DFT results

monoclinic Ag4Cu3 (C2/m), (001)-oriented surface, 7.5 Å slab | HSE06 hybrid DFT (remark: doubtful: it includes the strain energy of another functional's geometry) | E_surf 0.91 J/m2
tetragonal PtNi2 (I41/amd), (001)-oriented surface, 22.0 Å slab | DFT (PBEsol) | E_vac − E_F 5.41 eV